First-principles data

Formula, Case, Theory, Calculated band gap [eV]
CdI2-type MgI2, "nanosheet, 2 layers", HSE06@PBE, 4.57